When an H atom (neighbours Ga at 1.70 Å (which has 4 O), Ga at 1.90 Å (4 O), In at 2.38 Å (4 O); nearest O at 2.43 and 2.48 Å) at an O vacancy holding one H (charge +1; as H on metal; the missing O was bonded to 1 In and 3 Ga; nearest metals Ga at 1.9 Å, Ga at 1.9 Å, Ga at 2.2 Å, In at 2.3 Å and Ga at 3.4 Å) in amorphous indium-gallium oxide (1:2 In:Ga) is calculated with LAK on r2SCAN geometries (remark: such values missed their lab check, which had only other elements; a learned potential made the glass), the quadrupole coupling C_Q of ²H is 0.068 MHz and the field-gradient asymmetry η is 0.19. We ran r2SCAN meta-GGA on an H atom (neighbours In at 1.81 Å (which has 4 O), In at 2.09 Å (4 O); nearest O at 2.38 and 2.59 Å) at an O vacancy holding one H (charge +1; as H on metal; the missing O was bonded to 3 In and 1 Zn; nearest metals In at 2.0 Å, In at 2.3 Å, Zn at 2.6 Å, In at 2.7 Å and In at 3.6 Å) in amorphous indium-zinc oxide (1:3 In:Zn) (remark: such values missed their lab check, which had only other elements; a learned potential made the glass) and found that its quadrupole coupling C_Q of ²H is 0.043 MHz and its field-gradient asymmetry η is 0.57. When an H atom (of a hydroxyl; nearest O at 0.990 and 1.79 Å; its O has Zn at 1.98 Å (which has 4 O), Zn at 2.22 Å (5 O), In at 2.28 Å (6 O)) at interstitial H (charge -1; as a hydroxyl; nearest metals Zn at 2.1 Å, Zn at 2.4 Å, In at 2.7 Å, In at 2.8 Å and In at 2.9 Å) in amorphous In-Zn oxide (In:Zn = 2:1) is calculated with r2SCAN meta-GGA (remark: such values missed their lab check, which had only other elements; a learned potential made the glass; it may ionize in a larger cell; metals trap two of the electrons, and in HSE06 such forms are almost never as stable as charge +1), the quadrupole coupling C_Q of ²H is 0.226 MHz and the field-gradient asymmetry η is 0.07. We ran r2SCAN meta-GGA on an H atom (neighbours Ga at 1.53 Å (which has 3 O); nearest O at 2.33 and 2.76 Å) at interstitial H (charge -1; as H on metal; nearest metals Ga at 1.5 Å, Ga at 2.7 Å, Ga at 2.9 Å, In at 3.2 Å and Ga at 3.3 Å) in amorphous indium-gallium oxide (1:5 In:Ga) (remark: such values missed their lab check, which had only other elements; a learned potential made the glass; usually not the lowest form at this charge; includes a lasting rearrangement of the glass) and found that its quadrupole coupling C_Q of ²H is 0.079 MHz and its field-gradient asymmetry η is 0.06. We ran r2SCAN meta-GGA on an H atom (neighbours Ga at 1.55 Å (which has 3 O); nearest O at 2.30 and 2.65 Å) at an O vacancy holding two H (charge 0; as two H on metals; the missing O was bonded to 3 Ga; nearest metals Ga at 1.7 Å, Ga at 2.1 Å, Ga at 2.9 Å, Ga at 3.2 Å and Ga at 3.5 Å) in amorphous-phase Ga2O3 (remark: such values missed their lab check, which had only other elements; a learned potential made the glass) and found that its quadrupole coupling C_Q of ²H is 0.074 MHz and its field-gradient asymmetry η is 0.13. We ran LAK on r2SCAN geometries on an H atom (neighbours Ga at 1.64 Å (which has 4 O), In at 2.14 Å (5 O); nearest O at 2.64 and 2.72 Å) at an O vacancy holding one H (charge +1; as H on metal; the missing O was bonded to 3 In and 1 Ga; nearest metals Ga at 1.8 Å, In at 2.2 Å, In at 2.5 Å, In at 2.8 Å and In at 3.6 Å) in amorphous multicomponent oxide with In, Ga and Zn cations in a mole ratio of 10:1:1 (remark: such values missed their lab check, which had only other elements; a learned potential made the glass; the structure isn't a minimum in HSE06) and found that its quadrupole coupling C_Q of ²H is 0.068 MHz and its field-gradient asymmetry η is 0.12. When an H atom (neighbours Ga at 1.54 Å (which has 3 O); nearest O at 2.56 and 2.59 Å) at an O vacancy holding one H (charge -1; as H on metal; the missing O was bonded to 1 In and 2 Ga; nearest metals Ga at 1.7 Å, In at 1.8 Å, Ga at 2.1 Å, Ga at 3.0 Å and Ga at 3.5 Å) in amorphous multicomponent oxide with In, Ga and Zn cations in a mole ratio of 2:3:1 is calculated with LAK on r2SCAN geometries (remark: such values missed their lab check, which had only other elements; a learned potential made the glass; the structure isn't a minimum in HSE06; metals trap two of the electrons, and in HSE06 such forms are almost never as stable as charge +1; includes a lasting rearrangement of the glass), the quadrupole coupling C_Q of ²H is 0.086 MHz and the field-gradient asymmetry η is 0.02. We ran LAK on r2SCAN geometries on an H atom (of a hydroxyl; nearest O at 0.967 and 2.69 Å; its O has Zn at 2.07 Å (which has 4 O), Zn at 2.07 Å (4 O), In at 2.26 Å (6 O)) at an O vacancy holding two H (charge +2; as one H on metal and a hydroxyl; the missing O was bonded to 4 In; nearest metals In at 2.1 Å, In at 2.3 Å, In at 2.3 Å, In at 2.6 Å and Ga at 3.5 Å) in amorphous multicomponent oxide with In, Ga and Zn cations in a mole ratio of 3:1:2 (remark: such values missed their lab check, which had only other elements; a learned potential made the glass) and found that its quadrupole coupling C_Q of ²H is 0.304 MHz and its field-gradient asymmetry η is 0.02. When an H atom (neighbours Zn at 1.67 Å (which has 3 O), Zn at 1.87 Å (4 O), Zn at 2.01 Å (3 O); nearest O at 2.46 and 2.55 Å) at an O vacancy with one H 2.1 Å away (charge -1; as H on metal; the missing O was bonded to 1 Ga and 3 Zn; the metals nearest to the vacant site are Ga at 1.5 Å, Zn at 1.7 Å, Zn at 1.8 Å, Zn at 2.0 Å and Zn at 3.3 Å) in amorphous In-Ga-Zn oxide (In:Ga:Zn = 1:1:2) is calculated with LAK on r2SCAN geometries (remark: such values missed their lab check, which had only other elements; a learned potential made the glass; it may ionize in a larger cell; metals trap two of the electrons, and in HSE06 such forms are almost never as stable as charge +1), the quadrupole coupling C_Q of ²H is 0.033 MHz and the field-gradient asymmetry η is 0.72. We ran HSE06 on r2SCAN geometries on an H atom (neighbours In at 1.82 Å (which has 4 O), In at 2.10 Å (4 O); nearest O at 2.61 and 2.71 Å) at an O vacancy holding one H (charge +1; as H on metal; the missing O was bonded to 3 In and 1 Ga; nearest metals In at 2.0 Å, In at 2.1 Å, Ga at 2.4 Å, In at 2.6 Å and In at 3.8 Å) in amorphous indium-gallium oxide (1:1 In:Ga) (remark: such values missed their lab check, which had only other elements; a learned potential made the glass) and found that its quadrupole coupling C_Q of ²H is 0.053 MHz and its field-gradient asymmetry η is 0.38. We ran r2SCAN meta-GGA on an H atom (neighbours Zn at 1.60 Å (which has 3 O), Zn at 1.92 Å (3 O); nearest O at 2.51 and 2.68 Å) at an O vacancy with one H 2.2 Å away (charge -1; as H on metal; the missing O was bonded to 1 Ga and 3 Zn; the metals nearest to the vacant site are Ga at 1.5 Å, Zn at 1.7 Å, Zn at 1.8 Å, Zn at 2.0 Å and Ga at 3.3 Å) in amorphous Ga-Zn oxide (Ga:Zn = 1:1) (remark: such values missed their lab check, which had only other elements; a learned potential made the glass; metals trap two of the electrons) and found that its quadrupole coupling C_Q of ²H is 0.049 MHz and its field-gradient asymmetry η is 0.49. We ran HSE06 on r2SCAN geometries on an H atom (neighbours Zn at 1.67 Å (which has 3 O), In at 1.90 Å (3 O); nearest O at 2.52 and 2.60 Å) at an O vacancy with one H 2.4 Å away (charge -1; as H on metal; the missing O was bonded to 2 In, 1 Ga and 1 Zn; the metals nearest to the vacant site are In at 1.7 Å, Ga at 1.9 Å, Zn at 2.3 Å, In at 2.6 Å and Zn at 3.4 Å) in amorphous In-Ga-Zn oxide (In:Ga:Zn = 1:3:6) (remark: such values missed their lab check, which had only other elements; a learned potential made the glass; it may ionize in a larger cell; metals trap two of the electrons, and in HSE06 such forms are almost never as stable as charge +1) and found that its quadrupole coupling C_Q of ²H is 0.071 MHz and its field-gradient asymmetry η is 0.19. We ran r2SCAN meta-GGA on an H atom (of a hydroxyl; nearest O at 0.973 and 2.41 Å; its O has In at 2.24 Å (which has 6 O), In at 2.30 Å (6 O), In at 2.32 Å (5 O)) at interstitial H (charge -1; as a hydroxyl; nearest metals In at 2.6 Å, In at 3.0 Å, In at 3.0 Å, In at 3.3 Å and In at 3.3 Å) in amorphous indium-zinc oxide (5:1 In:Zn) (remark: such values missed their lab check, which had only other elements; a learned potential made the glass; the structure isn't a minimum in HSE06; it may ionize in a larger cell; metals trap two of the electrons, and in HSE06 such forms are almost never as stable as charge +1; includes a lasting rearrangement of the glass) and found that its quadrupole coupling C_Q of ²H is 0.279 MHz and its field-gradient asymmetry η is 0.01. When an H atom (of a hydroxyl; nearest O at 0.969 and 2.29 Å; its O has Zn at 2.03 Å (which has 5 O), Zn at 2.05 Å (4 O), In at 2.26 Å (6 O)) at interstitial H (charge +1; as a hydroxyl; nearest metals Zn at 2.4 Å, Zn at 2.4 Å, Zn at 2.5 Å, Zn at 2.6 Å and In at 2.8 Å) in amorphous In-Zn oxide (In:Zn = 1:2) is calculated with LAK on r2SCAN geometries (remark: such values missed their lab check, which had only other elements; a learned potential made the glass), the quadrupole coupling C_Q of ²H is 0.293 MHz and the field-gradient asymmetry η is 0.01. We ran HSE06 on r2SCAN geometries on an H atom (of a hydroxyl; nearest O at 0.975 and 2.20 Å; its O has Ga at 2.03 Å (which has 5 O), Ga at 2.04 Å (5 O), Zn at 2.11 Å (4 O)) at an O vacancy holding two H (charge +2; as one H on metal and a hydroxyl; the missing O was bonded to 2 Ga and 1 Zn; nearest metals Zn at 1.7 Å, Ga at 1.8 Å, Ga at 3.1 Å, Ga at 3.3 Å and Ga at 3.3 Å) in amorphous gallium-zinc oxide (2:1 Ga:Zn) (remark: such values missed their lab check, which had only other elements; a learned potential made the glass; includes a lasting rearrangement of the glass) and found that its quadrupole coupling C_Q of ²H is 0.270 MHz and its field-gradient asymmetry η is 0.03. We ran r2SCAN meta-GGA on an H atom (neighbours Zn at 1.76 Å (which has 3 O), In at 1.99 Å (5 O); nearest O at 2.75 and 2.79 Å) at an O vacancy holding two H (charge +2; as one H on metal and a hydroxyl; the missing O was bonded to 2 In, 1 Ga and 1 Zn; nearest metals Zn at 2.0 Å, In at 2.2 Å, In at 2.3 Å, Ga at 2.5 Å and In at 3.4 Å) in amorphous multicomponent oxide with In, Ga and Zn cations in a mole ratio of 1:2:1 (remark: such values missed their lab check, which had only other elements; a learned potential made the glass; the sign means little, as η is near 1) and found that its quadrupole coupling C_Q of ²H is 0.034 MHz and its field-gradient asymmetry η is 0.97. We ran LAK on r2SCAN geometries on an H atom (of a hydroxyl; nearest O at 0.971 and 2.20 Å; its O has In at 2.23 Å (which has 6 O), In at 2.26 Å (5 O)) at interstitial H (charge +1; as a hydroxyl; nearest metals In at 2.6 Å, In at 2.6 Å, In at 2.8 Å, Ga at 2.8 Å and Ga at 3.0 Å) in amorphous In-Ga oxide (In:Ga = 2:1) (remark: such values missed their lab check, which had only other elements; a learned potential made the glass) and found that its quadrupole coupling C_Q of ²H is 0.285 MHz and its field-gradient asymmetry η is 0.08. When an H atom (neighbours Zn at 1.81 Å (which has 3 O), In at 1.93 Å (5 O); nearest O at 2.76 and 2.79 Å) at an O vacancy holding one H (charge +1; as H on metal; the missing O was bonded to 2 In and 2 Zn; nearest metals Zn at 1.7 Å, In at 2.0 Å, In at 2.6 Å, Zn at 2.8 Å and Zn at 3.0 Å) in amorphous multicomponent oxide with In, Ga and Zn cations in a mole ratio of 5:1:6 is calculated with HSE06 on r2SCAN geometries (remark: such values missed their lab check, which had only other elements; a learned potential made the glass), the quadrupole coupling C_Q of ²H is 0.060 MHz and the field-gradient asymmetry η is 0.22. We ran HSE06 on r2SCAN geometries on an H atom (of a hydroxyl; nearest O at 0.969 and 2.46 Å; its O has Ga at 2.16 Å (which has 5 O), In at 2.20 Å (6 O), In at 2.20 Å (6 O); H at 2.05 Å) at an O vacancy holding two H (charge +2; as one H on metal and a hydroxyl; the missing O was bonded to 4 In; nearest metals In at 2.1 Å, In at 2.5 Å, In at 2.6 Å, In at 3.1 Å and In at 3.7 Å) in amorphous multicomponent oxide with In, Ga and Zn cations in a mole ratio of 3:1:1 (remark: such values missed their lab check, which had only other elements; a learned potential made the glass) and found that its quadrupole coupling C_Q of ²H is 0.288 MHz and its field-gradient asymmetry η is 0.03. When an H atom (neighbours Zn at 1.60 Å (which has 3 O); nearest O at 2.89 and 2.90 Å) at an O vacancy with one H 2.8 Å away (charge -1; as H on metal; the missing O was bonded to 2 Ga and 2 Zn; the metals nearest to the vacant site are Ga at 1.5 Å, Ga at 1.6 Å, Zn at 2.5 Å, Zn at 2.8 Å and Ga at 3.6 Å) in InGaZnO4 (amorphous, low density, 5.24 g/cm³) is calculated with HSE06 on r2SCAN geometries (remark: such values missed their lab check, which had only other elements; a learned potential made the glass; metals trap two of the electrons, and in HSE06 such forms are almost never as stable as charge +1), the quadrupole coupling C_Q of ²H is 0.062 MHz and the field-gradient asymmetry η is 0.05. When an H atom (neighbours Ga at 1.70 Å (which has 4 O), Zn at 1.72 Å (4 O); nearest O at 2.45 and 2.52 Å) at an O vacancy with one H 2.4 Å away (charge -1; as H on metal; the missing O was bonded to 3 Ga; the metals nearest to the vacant site are Ga at 1.5 Å, Ga at 1.7 Å, Ga at 2.1 Å, Ga at 3.1 Å and Zn at 3.4 Å) in amorphous gallium-zinc oxide (5:1 Ga:Zn) is calculated with LAK on r2SCAN geometries (remark: such values missed their lab check, which had only other elements; a learned potential made the glass; metals trap two of the electrons; the sign means little, as η is near 1), the quadrupole coupling C_Q of ²H is 0.045 MHz and the field-gradient asymmetry η is 0.89. When an H atom (of a hydroxyl; nearest O at 1.011 and 1.58 Å; its O has Zn at 2.03 Å (which has 4 O), In at 2.24 Å (6 O), In at 2.26 Å (5 O)) at interstitial H (charge +1; as a hydroxyl; nearest metals Zn at 2.3 Å, Zn at 2.4 Å, In at 2.5 Å, In at 2.7 Å and Zn at 2.9 Å) in amorphous indium-zinc oxide (1:5 In:Zn) is calculated with r2SCAN meta-GGA (remark: such values missed their lab check, which had only other elements; a learned potential made the glass), the quadrupole coupling C_Q of ²H is 0.166 MHz and the field-gradient asymmetry η is 0.06. When an H atom (of a hydroxyl; nearest O at 0.983 and 1.62 Å; its O has Ga at 1.96 Å (which has 6 O), Zn at 2.01 Å (4 O), Ga at 2.13 Å (5 O)) at interstitial H (charge -1; as a hydroxyl; nearest metals Zn at 2.4 Å, Ga at 2.4 Å, Ga at 2.4 Å, Ga at 2.5 Å and Ga at 2.7 Å) in amorphous multicomponent oxide with In, Ga and Zn cations in a mole ratio of 1:4:1 is calculated with r2SCAN meta-GGA (remark: such values missed their lab check, which had only other elements; a learned potential made the glass; metals trap two of the electrons, and in HSE06 such forms are almost never as stable as charge +1; includes a lasting rearrangement of the glass), the quadrupole coupling C_Q of ²H is 0.221 MHz and the field-gradient asymmetry η is 0.01. When an H atom (neighbours Ga at 1.63 Å (which has 4 O), Zn at 1.66 Å (3 O); nearest O at 2.37 and 2.52 Å; H at 2.03 Å) at an O vacancy holding two H (charge 0; as two H on metals; the missing O was bonded to 2 Ga and 2 Zn; nearest metals Zn at 1.9 Å, Ga at 2.0 Å, Ga at 2.1 Å, Zn at 2.4 Å and Zn at 3.4 Å) in amorphous multicomponent oxide with In, Ga and Zn cations in a mole ratio of 1:3:2 is calculated with LAK on r2SCAN geometries (remark: such values missed their lab check, which had only other elements; a learned potential made the glass), the quadrupole coupling C_Q of ²H is 0.076 MHz and the field-gradient asymmetry η is 0.47. We ran LAK on r2SCAN geometries on an H atom (neighbours In at 1.73 Å (which has 4 O); nearest O at 2.43 and 2.69 Å) at an O vacancy holding two H (charge 0; as two H on metals; the missing O was bonded to 3 In; nearest metals In at 1.9 Å, In at 2.1 Å, In at 2.3 Å, In at 3.1 Å and Ga at 3.4 Å) in amorphous In-Ga-Zn oxide (In:Ga:Zn = 2:1:1) (remark: such values missed their lab check, which had only other elements; a learned potential made the glass) and found that its quadrupole coupling C_Q of ²H is 0.060 MHz and its field-gradient asymmetry η is 0.05. We ran HSE06 on r2SCAN geometries on an H atom (of a hydroxyl; nearest O at 0.990 and 1.75 Å; its O has Ga at 1.87 Å (which has 4 O), Ga at 1.94 Å (5 O)) at interstitial H (charge +1; as a hydroxyl; nearest metals Zn at 2.3 Å, Ga at 2.4 Å, Zn at 2.5 Å, Ga at 2.6 Å and Zn at 3.1 Å) in amorphous multicomponent oxide with In, Ga and Zn cations in a mole ratio of 1:1:4 (remark: such values missed their lab check, which had only other elements; a learned potential made the glass; includes a lasting rearrangement of the glass) and found that its quadrupole coupling C_Q of ²H is 0.215 MHz and its field-gradient asymmetry η is 0.08. When an H atom (neighbours Zn at 1.65 Å (which has 3 O), Zn at 1.73 Å (4 O); nearest O at 2.20 and 2.61 Å) at interstitial H (charge -1; as H on metal; nearest metals Zn at 1.6 Å, Zn at 1.7 Å, Ga at 2.5 Å, Zn at 2.5 Å and Ga at 3.0 Å) in amorphous multicomponent oxide with In, Ga and Zn cations in a mole ratio of 2:1:3 is calculated with HSE06 on r2SCAN geometries (remark: such values missed their lab check, which had only other elements; a learned potential made the glass; usually not the lowest form at this charge), the quadrupole coupling C_Q of ²H is 0.043 MHz and the field-gradient asymmetry η is 0.83. When an H atom (neighbours Zn at 1.83 Å (which has 4 O), In at 1.95 Å (5 O), In at 2.00 Å (5 O); nearest O at 2.36 and 2.37 Å) at an O vacancy with one H 4.6 Å away (charge -1; as H on metal; the missing O was bonded to 3 In and 1 Zn; the metals nearest to the vacant site are In at 1.7 Å, In at 2.3 Å, In at 2.5 Å, In at 2.5 Å and Zn at 3.5 Å) in amorphous indium-zinc oxide (1:1 In:Zn) is calculated with LAK on r2SCAN geometries (remark: such values missed their lab check, which had only other elements; a learned potential made the glass; it may ionize in a larger cell; metals trap two of the electrons, and in HSE06 such forms are almost never as stable as charge +1), the quadrupole coupling C_Q of ²H is -0.041 MHz and the field-gradient asymmetry η is 0.66. We ran r2SCAN meta-GGA on an H atom (neighbours Zn at 1.65 Å (which has 3 O), Ga at 2.03 Å (4 O), Zn at 2.05 Å (4 O); nearest O at 2.44 and 2.71 Å) at interstitial H (charge -1; as H on metal; nearest metals Zn at 1.7 Å, Ga at 2.0 Å, Zn at 2.0 Å, Ga at 3.1 Å and Zn at 3.2 Å) in amorphous multicomponent oxide with In, Ga and Zn cations in a mole ratio of 2:1:2 (remark: such values missed their lab check, which had only other elements; a learned potential made the glass; usually not the lowest form at this charge) and found that its quadrupole coupling C_Q of ²H is 0.053 MHz and its field-gradient asymmetry η is 0.31.